Simulation summary

Boltzmann equation in the hybrid HSE06 gives ScV2O6 [#4] (temperature: 300) an average fractional linewidth Γ/ω at room temperature from the HSE06 phonon BTE of 3.86 % and a relative coherence contribution to the lattice thermal conductivity at room temperature (BTE, HSE06) of 27.70 %.
Boltzmann equation in the hybrid HSE06 gives Mg3BiSb [P3m1] an average fractional linewidth Γ/ω at room temperature from the HSE06 phonon BTE of 10.90 %.
Boltzmann equation in the hybrid HSE06 predicts that Cu2HgSnSe3S [#8] (temperature: 300) has an average fractional linewidth Γ/ω at room temperature from the HSE06 phonon BTE of 4.96 % and a relative coherence contribution to the lattice thermal conductivity at room temperature (BTE, HSE06) of 4.15 %.
Boltzmann equation in the hybrid HSE06 predicts that Cu2HgSnTe2Se2 [C2] (temperature: 300) has an average fractional linewidth Γ/ω at room temperature from the HSE06 phonon BTE of 3.68 % and a relative coherence contribution to the lattice thermal conductivity at room temperature (BTE, HSE06) of 3.56 %.
Boltzmann equation in the hybrid HSE06 gives Cu2CoSiO5 [#15] (temperature: 300, grain: 50) an average fractional linewidth Γ/ω at room temperature from the HSE06 phonon BTE of 4.67 % and a relative coherence contribution to the lattice thermal conductivity at room temperature (BTE, HSE06) of 28.37 %.
Boltzmann equation in the hybrid HSE06 gives GdAsTe [#62] (temperature: 300) an average fractional linewidth Γ/ω at room temperature from the HSE06 phonon BTE of 0.81 % and a relative coherence contribution to the lattice thermal conductivity at room temperature (BTE, HSE06) of 1.95 %.
Boltzmann equation in the hybrid HSE06 predicts that barium tetragermanate-type BaSi4O9 [#150] (temperature: 300) has an average fractional linewidth Γ/ω at room temperature from the HSE06 phonon BTE of 0.83 % and a relative coherence contribution to the lattice thermal conductivity at room temperature (BTE, HSE06) of 11.04 %.
Boltzmann equation in the hybrid HSE06 gives Cu6ZnFe2Sn3S12 [#82] (temperature: 300) an average fractional linewidth Γ/ω at room temperature from the HSE06 phonon BTE of 3.30 %.
Boltzmann equation in the hybrid HSE06 predicts that BaTi2Nb2O6 [#139] (temperature: 300) has an average fractional linewidth Γ/ω at room temperature from the HSE06 phonon BTE of 1.67 % and a relative coherence contribution to the lattice thermal conductivity at room temperature (BTE, HSE06) of 6.01 %.
Boltzmann equation in the hybrid HSE06 predicts that pyrochlore Lu2V2O7 has an average fractional linewidth Γ/ω at room temperature from the HSE06 phonon BTE of 17.73 %.
Boltzmann equation in the hybrid HSE06 gives orthorhombic perovskite ScCrO3 (temperature: 300) an average fractional linewidth Γ/ω at room temperature from the HSE06 phonon BTE of 2.36 % and a relative coherence contribution to the lattice thermal conductivity at room temperature (BTE, HSE06) of 12.07 %.
Boltzmann equation in the hybrid HSE06 gives ScAsS [#62] (temperature: 300) an average fractional linewidth Γ/ω at room temperature from the HSE06 phonon BTE of 1.22 % and a relative coherence contribution to the lattice thermal conductivity at room temperature (BTE, HSE06) of 4.10 %.